We ran rev-vdW-DF2//r²SCAN+rVV10 on the reaction O-H* + SiH2(NEt2)2 → O-SiH2(NEt2)* + HNEt2 (first ligand exchange) on hydroxylated m-HfO2(-111) with 2.3 terminal and 2.3 bridging OH groups per nm² (1.31 nm² surface cell) (remark: not checked against measurements; the reference surface relaxed to a lower form) and found that its ΔE_ads before reaction (negative if bound) is -1.03 eV, its energy change on going from the separated reactants to the separated products is -0.13 eV and its reaction energy at the most stable site found, from separated reactants to separated products is -1.30 eV.